DFT results

According to PBEsol, hydrogen atoms inserted at random interstitial positions in cubic NiSi2 (space group Fm-3m) (N_defects/N_sites = 5.8/100) has a closest H···H contact of 3.60 angstrom, a minimum interatomic distance r_min for H-Ni pairs of 2.60 angstrom, a minimum interatomic distance r_min for H-Si pairs of 1.57 angstrom, a closest Ni···Ni contact of 3.65 angstrom, a minimum interatomic distance r_min for Ni-Si pairs of 2.23 angstrom and a closest Si···Si contact of 2.47 angstrom.
At the ωB97M-V//ωB97X-D3(BJ) level, dissociative ionization of gaseous CrO2Cl(NH2) into CrO2(NH2) + Cl⁺ + 2 e⁻ by electron impact (remark: not checked against measurements; unsure, as CCSD(T) disagrees; the double hybrid and the other functionals disagree) shows a thermodynamic threshold (T = 0 K) of 15.86 eV.
According to PBEsol + Landauer transport, Cl substituting for Cu at the (211) twin boundary in θ-CuAl2 (segregant areal density 1.36 nm^-2) (remark: the same calculation in r2SCAN missed its lab check on pure metals' clean boundaries; may include another fault beside the boundary; may not be converged) has an added area-specific resistance vs. the undoped boundary of 0.18 fΩ m², a resistance-area product of 1.05 fΩ m², a ⟨R⟩, average electron reflection probability of 50.8 % and a Landauer conductance per unit cross-sectional area of 0.4856 ×10¹⁵ S/m².
At the r2SCAN+rVV10 level, a single W adatom on 1 ML pseudomorphic Ru/Rh(111) (remark: this method missed its lab check on metal adatoms; the slab's magnetism may be an artefact; the added element's arrangement is assumed) shows an adatom adsorption energy, E_ads = E(slab+atom) − E(slab) − E(atom) of -7.254 eV.
According to optB88-vdW//rev-vdW-DF2, surface decomposition of CHOH* to COH* + H* on the Al termination of Al3Ta(110) (remark: not checked against measurements) has a ΔE_rxn (species adsorbed separately) of 0.68 eV.
According to DD-RSH-CAM, S_O in rhombohedral FOY (space group R-3m) has a minimum S–Y interatomic distance in charge state -1 of 2.51 angstrom, a displacement of S from the lattice site in charge state -1 of 0.34 angstrom, a minimum S–Y interatomic distance in charge state -2 of 2.53 angstrom, a displacement of S from the lattice site in charge state -2 of 0.36 angstrom, a minimum S–Y interatomic distance in charge state -3 of 2.54 angstrom and a displacement of S from the lattice site in charge state -3 of 0.39 angstrom.
At the r2SCAN ΔSCF level, a Zn atom (neighbours O at 1.87, 1.91, 1.99 and 2.15 Å; nearest metal Ga at 3.10 Å; 1.85 Å from the defect) at an O vacancy (charge +2; the missing O was bonded to 1 In, 1 Ga and 2 Zn; nearest metals Zn at 1.9 Å, Ga at 2.0 Å, In at 2.0 Å, Zn at 2.7 Å and Zn at 3.7 Å) in amorphous In-Ga-Zn oxide (In:Ga:Zn = 2:1:1) (remark: not checked against measurements; a learned potential made the glass; includes a lasting rearrangement of the glass; without the cell's charged background, about 0.2 eV higher per unit of positive charge) shows a Zn 2p XPS binding energy shift vs. the mean over Zn atoms in the defect-free film of 0.24 eV.
According to HISS + one-dimensional multiphonon theory with HSE06 coupling, W_i in 4H-CSi (space group P63mc) (net spin moment: 1 μB for charge +3, 0 μB for charge +2) (remark: the repulsion is overstated; depends on where the coupling is taken; such values missed their lab check badly, and real capture can be far faster) has a direct non-radiative multiphonon capture cross-section for holes at room temperature, defect initially in charge state +2 of 3e-21 cm².
According to rev-vdW-DF2//r2SCAN+rVV10, the reaction Hhfac → C5HF6O2* + H* (by C-H scission; Hhfac = hexafluoroacetylacetone (enol)) on bare molybdenum(110) (1.12 nm² periodic slab model) (remark: r2SCAN+rVV10 missed its lab check on barriers) has an activation energy from the adsorbed state of 0.63 eV and a ΔE‡ relative to the separated reactants of -2.51 eV.
At the B2GP-PLYP-D3(BJ)//ωB97X-D3(BJ) level, the Br⁻ + VO⁺ ion-pair channel of gas-phase VOBr under electron impact (remark: not checked against measurements) shows a thermodynamic threshold (T = 0 K) of 7.84 eV.
According to r2SCAN with semicore states, an O atom (bonded to 1 Ga and 2 Zn at 1.88 to 2.08 Å) in amorphous InGaZnO_x (In/Ga/Zn molar ratio 1/1/2) (pristine, quenched model 4) (remark: such values missed their lab check; a learned potential made the glass) has a ¹⁷O quadrupole coupling C_Q (eQV_zz/h) of 4.45 MHz.
According to dielectric-dependent range-separated hybrid r2SCAN, Fe_Mo–H_ad defect pair in a free-standing trigonal-prismatic (2H) MoS2 monolayer (remark: such values missed their lab check) has a transition level ε(2+/+) measured from the VBM of -0.10 eV, a transition level ε(2+/+) measured down from the CBM of 2.85 eV, a (+2/+1) charge transition level relative to the vacuum level of -6.76 eV, a transition level ε(+/0) measured from the VBM of 0.74 eV, a donor ionization energy (+/0) of 2.01 eV and a (+1/0) charge transition level relative to the vacuum level of -5.91 eV.
According to LAK + Boltzmann transport, fcc Ir(111) with a single C adatom per supercell (surface cell area 102 Å²) (remark: the same calculation in r2SCAN missed its lab check) has a surface diffuseness 1 − p (0 = fully specular) of 0.689, a one surface's contribution to (ρ − ρ0)d in a thick film of 4.08 μΩ cm nm, a defect cross-section for diffuse scattering of 21.6 Å² and a rise in ρd above the clean-surface value, normalised to one defect per nm² of 1.28 μΩ cm nm.
According to PBEsol, anatase TiO2 co-doped with 1 Zn and 2 Sb on Ti sites per 8 formula units (energetically preferred among sampled configurations, mechanically free, P2 structure, axes a ≤ b of the anatase parent cell) (remark: not checked against measurements) has a lattice parameter a of 3.819 angstrom, a unit cell parameter b of 3.819 angstrom, a cell length c of 9.853 angstrom and a cell volume per formula unit of 35.93 Å³.
According to ωB97M-V/C-PCM//B3LYP-D4, the aqueous oxidation of the Si-B bond of SiH2(OH)-BH3⁻ (a cluster model of boron-doped silicon) by H2O2 (oxidation in a single elementary step, 1 molar etchant, 3 more waters included explicitly) (remark: this method missed its lab check; the change with temperature is unreliable; B3LYP-D4 and ωB97M-V disagree, so the saddle may be misplaced; probably too high, as this functional overestimates saddles with a long O-O bond) has a log10 k (Eyring, per bond, k in s⁻¹, 80 °C, 1 M etchant) of -8.7.
According to PBEsol, t-phase Hf0.5Zr0.5O2 (P42/nmc) with 3.12% Sr (cation-site basis) and 1.56% compensating O vacancies (O-site basis) (zero external stress, random alloy modelled by one Zr16Hf15SrO63 SQS) (remark: not checked against measurements) has a ⟨ε∞⟩ of 5.31.
According to HSE06, an In_Ga-V_Ga pair in monoclinic Ga2O3 (most stable configuration of each charge state) (remark: the supercell may bias an open shell's anisotropy; not checked against measurements) has a formation energy shift per percent of tensile biaxial (001) strain, q = -2, at EF = EV of 5 meV/% and a rate of change of formation energy with axial tensile strain, stress applied along [100] only, charge -2, electron chemical potential at the valence band maximum of -87 meV/%.
At the B2GP-PLYP-D3(BJ)//ωB97X-D3(BJ) level, the gas-phase dissociative electron attachment e⁻ + Zr(OtBu)3 → Zr(OtBu)2⁻ + OtBu (remark: not checked against measurements) shows a thermodynamic threshold (T = 0 K) of 4.78 eV.
At the r2SCAN ΔSCF on HSE06 geometries level, a Si atom (bonded to 4 O at 1.58 to 1.65 Å; 0.8 Å into the amorphous SiO2 from the interface) in a stack of a-HfO2-coated a-SiO2 (model structure 2) (remark: atoms' shifts narrowly missed their lab check; one small model of the interface; the frozen core made Si's shifts 12% too large in test molecules) shows a ΔEB(Si 2p) referenced to the average line position inside the a-SiO2 layer of -0.75 eV.
According to LDA, Pca2₁ HfO2 with 3.12% Ba on cation sites, compensated by vacancies on 1.56% of O sites (coherently strained (001) film, -2% biaxial, disorder represented by one Hf31BaO63 quasirandom cell, single ferroelectric domain, 1-axis long, 3-axis parallel to the fluorite-referenced polarization) (remark: not checked against measurements) has a C44 of 97 GPa, a C55 of 103 GPa and a C66 of 144 GPa.
At the HSE06 on r2SCAN geometries level, GaN:Te (P6₃mc) with [Te] = 9.2×10²⁰ cm⁻³ (2.08% of N sites) (periodic neutral impurities, r2SCAN lattice of the undoped host, spin-orbit coupling neglected) (remark: not checked against measurements) shows an impurity scattering potential for electrons (rms matrix element times cell volume) at q = 0.61 Å⁻¹ and 1.21 eV from the conduction band edge of 110 eV Å³.
According to r2SCAN+rVV10, free-standing defect-free H-phase WSe2 monolayer with one Mo adatom, at 4% biaxial tensile strain (in its most strongly bound position) has a distance from the sheet's mid-plane of 0.00 angstrom, a QTAIM charge of Mo of 0.87 e, a Hirshfeld spin moment of Mo of 0.00 μB, a net spin moment of 0 μB, a nearest-neighbour Mo–Se distance of 2.54 angstrom and a nearest-neighbour Mo–W distance of 2.59 angstrom.
According to ωB97X-D3(BJ), the gas-phase oxidative addition RhCp + CH3CH2I → Rh(C2H5)CpI has a partial charge on the product's rhodium atom (Hirshfeld scheme) of 0.33 e.
According to r2SCAN ΔSCF on r2SCAN+rVV10 geometries, an O atom (bonded to H and C, and to Hf of the surface; donating an H bond to O) of intact adsorbed acetylacetone (enol) on bare (001) surface of monoclinic HfO2 (adsorbate coverage of 0.95 per nm²) (remark: not checked against measurements; the surface is metastable, as it has a lower form; at best metastable, as a reacted form is lower; a bond of the surface opens) has a core-level O 1s binding-energy shift (relative to O bonded to H and C in gaseous Hacac) of -0.23 eV, an initial-state part of the O 1s shift (relative to O bonded to H and C in gaseous Hacac) of 1.05 eV and a final-state (screening) part of the O 1s shift (relative to O bonded to H and C in gaseous Hacac) of -1.28 eV.